Computed values

PET-OMat-S+D3(BJ) (machine-learned potential) gives a Gd-for-Cd substitution in zincblende CdTe (F-43m, cubic) (1 of 16 replaced) a substitution energy of -1.36 eV. SevenNet-0 (machine-learned potential) gives a Sn-for-Sb substitution in ordered Sc2As0.5Sb0.5Bi (P2/m, monoclinic) (1 of 4 replaced) a substitution energy of 0.79 eV. PET-OMat-S (machine-learned potential) predicts that a Sb-for-P substitution in In4NPAs2 (Pmm2, orthorhombic) (1 of 4 replaced) has a substitution energy of 0.41 eV. r2SCAN+D3(BJ)-ATM gives a Si-for-Cd substitution in Sr2PbO4-type Cd2SnO4 (1 of 8 replaced) a substitution energy of 0.35 eV.